Calculated properties

BiRuO3 (R3c), (0001) biaxial strain, ε = +1.5% / GGA-PBE / volume: 12 Å³/atom
Mg2RuO4 (Cmce) / SCAN (remark: doubtful: the run may have ended in a false, metastable or unconverged electronic or spin state) / total magnetic moment per atom: 0.0 Bohr magnetons per atom
KZnLaH6 (P3m1) / GGA-PBEsol (remark: without LO-TO splitting) / maximum zone-center phonon frequency (no LO-TO splitting): 1305 cm⁻¹
γ′-trinickel aluminide (Pm-3m) / WC / theoretical E_g: 0.0 eV [measured: band gap = 0 eV (Cu3Au type, a metal, no gap)]
BaMoP2O8 (C2/m), -1% uniaxial deformation along [001] / LDA / total magnetic moment per atom: 0.2 Bohr magnetons per atom
RuFe2Ni (P4/mmm) / GGA-PBEsol / total magnetic moment per atom: 1.7 Bohr magnetons per atom
Al4P3As (Cm) / HSE / theoretical E_g: 2.2 eV
CdZnSeTe (R3m), -1.6% biaxial strain in the (0001) plane / GGA-PBE / E_strain: 4.434 meV per atom / average in-plane stress (tensile positive): -1.462 GPa
GeSn3S5Se3 (Pm), +1.6% biaxial strain in the (001) plane / r²SCAN / reciprocal of the direction-averaged inverse hole effective mass: 0.591 m_0
CaZn3O4 (Pm) / rigid-ion Morse (force field) / wavenumber of the lowest-lying optical phonon at the Brillouin zone centre (negative if imaginary): 77.56 cm⁻¹
SiGe (I-4m2) / GGA-PBE / ΔE_f: 0.0 eV per atom
GeSb2Se2Te2 (R-3m) / TPSS / DOS within ~0.2 eV of E_F: 0.437 states/eV per atom
Ta2SeS (P-6m2) / GGA-PBEsol (remark: without LO-TO splitting) / maximum zone-center phonon frequency (no LO-TO splitting): 349 cm⁻¹
Ba2YCu5S6 (C2/m), (100) biaxial strain, ε = -1.5% / GGA-PBE / lattice parameter a: 14.06 Å / unit-cell parameter b: 3.990 Å / unit cell dimension c: 10.10 Å / density: 5.121 g/cm³ / mean nearest-neighbour distance: 2.443 Å / shortest Y–neighbor distance in the first coordination shell: 2.709 Å
TaHfCN (R3m) / LDA / density: 14.48 g/cm³ / mean nearest-neighbour distance: 2.208 Å / lattice parameter a: 3.147 Å / unit cell dimension c: 15.46 Å / Hf-site bond length averaged over the 6 nearest neighbours: 2.245 Å
Mn3Co3Sn2 (P-4m2), -2.4% biaxial strain in the (001) plane / GGA-PBE / total magnetic moment per atom: 1.5 Bohr magnetons per atom